DFT results

Be4CdTe5 (I-4m2, No. 119), Ag_{i} defect / r²SCAN+rVV10 / binding energy (BE) of one additional Ag atom: -2.50 eV / relaxation volume Ω_rel of an interstitial silver atom: 13.2 Å³ / Ag-induced change in net cell magnetic moment (one atom added): 1 Bohr magnetons
HgCd3S4 (P-43m), interstitial Ag / r²SCAN+rVV10 (remark: may include the filling of a band) / binding energy (BE) of one additional Ag atom: -1.62 eV
Ba2TlF7 (P2_12_12_1, No. 19), Ag_{i} defect / r²SCAN / binding energy (BE) of one additional Ag atom: -1.32 eV / relaxation volume Ω_rel of an interstitial silver atom: 11.8 Å³ / Ag-induced change in net cell magnetic moment (one atom added): 1 Bohr magnetons
CdHg8PbTl2Rb4S16 (F222, No. 22), Ag_{i} defect / r²SCAN / binding energy (BE) of one additional Ag atom: -0.23 eV / relaxation volume Ω_rel of an interstitial silver atom: 29.3 Å³ / Ag-induced change in net cell magnetic moment (one atom added): 1 Bohr magnetons
NaInSn2Se2S4 (C2/m), interstitial Ag / r²SCAN+rVV10 (remark: may include the filling of a band) / binding energy (BE) of one additional Ag atom: -0.40 eV
In4TiSe4S4 (R3m), interstitial Ag / r²SCAN+rVV10 (remark: may include the filling of a band) / binding energy (BE) of one additional Ag atom: -0.48 eV
Mg2SnSe4 (Cmmm), interstitial Ag / r²SCAN+rVV10 (remark: in a cell of 14 atoms, may include the filling of a band) / binding energy (BE) of one additional Ag atom: -0.11 eV
AlMoP3O12 (R-3, No. 148), Ag_{i} defect / r²SCAN (remark: may include the filling of a band) / binding energy (BE) of one additional Ag atom: 0.28 eV
GeSb(PO4)3 (R-3), interstitial Ag / r²SCAN (remark: may include the filling of a band) / binding energy (BE) of one additional Ag atom: -1.84 eV
Cd4Te3Se (Pmm2, No. 25), Ag_{i} defect / r²SCAN+rVV10 (remark: may include the filling of a band) / binding energy (BE) of one additional Ag atom: -1.71 eV
Cd27Te19Se8 (F-43m), interstitial Ag / r²SCAN+rVV10 (remark: may include the filling of a band) / binding energy (BE) of one additional Ag atom: 0.02 eV
Cd3HgTe4 (P-43m, No. 215), Ag_{i} defect / r²SCAN+rVV10 (remark: may include the filling of a band) / binding energy (BE) of one additional Ag atom: -1.29 eV
PbZn6In8Se20 (I-4), interstitial Ag / r²SCAN / binding energy (BE) of one additional Ag atom: 0.27 eV / relaxation volume Ω_rel of an interstitial silver atom: 34.3 Å³ / Ag-induced change in net cell magnetic moment (one atom added): 0.99 Bohr magnetons
HfSeS (F-43m), interstitial Ag / r²SCAN+rVV10 (remark: may include the filling of a band) / binding energy (BE) of one additional Ag atom: -0.19 eV
In11C3N15 (P31m, No. 157), Ag_{i} defect / r²SCAN (remark: may include the filling of a band) / binding energy (BE) of one additional Ag atom: -0.27 eV
HgZnSeS (R3m), interstitial Ag / r²SCAN+rVV10 (remark: may include the filling of a band) / binding energy (BE) of one additional Ag atom: -1.73 eV